compound  space group  system  theory  result
ordered Ta₀.₂₅Nb₀.₇₅P  C2  -0.5% [100] uniaxial strain  GGA-PBEsol  energy relative to the unstrained cell 0.485 meV/atom; uniaxial stress, positive in tension -1.886 GPa
rock-salt vanadium nitride  Fm3̄m  -  r²SCAN  density of states within about 0.2 eV of the Fermi level 0.838 states/eV per atom; mean Fermi velocity 4.386 10⁵ m/s